compound & symmetry & case & lab value & functional & remark & result \\
\hline
orthorhombic V4NiPd & No. 65 & - & - & GGA-PBEsol & - & θD from elastic constants 417.4 K \\
tetragonal Cs2ZnF5 & No. 123 & +2% (001) biaxial strain & - & MACE-MPA-0 (machine-learned potential) & - & strain energy Es 2.192 meV per atom; mean in-plane normal stress in the tension-positive convention 0.697 GPa \\
cubic Rb2BiIO6 & No. 225 & - & - & r2SCAN+D4 & doubtful: it includes the strain energy of another functional's geometry & formation energy from the elements -1.3 eV/atom \\
monoclinic Sn3O4 & No. 14 & uniaxial strain ε = +2% along [001] & - & LDA & - & lowest ω_opt(Γ) (< 0 if imaginary) 80.21 cm⁻¹ \\
tetragonal Ta2ZnAl & No. 139 & cell parameters taken from Ta2AuAl & - & GGA-PBEsol & - & electronic DOS in a window of about ±0.2 eV centered on the Fermi energy 0.462 states/eV per atom; Drude ħω_p (rms average over x, y and z) 5.636 eV; ab-plane unscreened plasma frequency 6.229 eV; bulk resistivity × MFP, directional mean 10.92 10⁻¹⁶ Ω m²; basal-plane ρλ 9.393 10⁻¹⁶ Ω m² \\
monoclinic CsHS & No. 11 & - & - & BEEF-vdW & - & atomic volume 33 Å³/atom \\
chalcopyrite AgGaTe2 & - & - & band gap 1.32 eV (chalcopyrite, 298 K, direct) & HSE06 & - & calculated lowest direct bandgap 1.188 eV \\
tetragonal TaNbCu3Ru3 & No. 99 & - & - & GGA-PBEsol & - & formation energy from the elements 0.0 eV/atom \\
monoclinic ordered AuGaSe0.5S1.5 & No. 8 & - & - & GGA-PBEsol & - & atomic volume 24 Å³/atom \\
monoclinic ordered WS0.5TeSe0.5 & No. 8 & - & - & rVV10 & doubtful: it relaxed to a cell whose proportions differ from the given one's by over 8% & K0 47 GPa \\
monoclinic Zr2Co2Zn & No. 12 & - & - & PBEsol+DMFT & - & largest paramagnetic-state d-shell local moment at long times 0.156 μB; largest equal-time local magnetic moment of any d shell 1.423 μB; QP mass enhancement 1.191 \\
tetragonal InBN2 & No. 115 & - & - & LDA & - & mh* (harmonic average over directions) 0.311 m_0 \\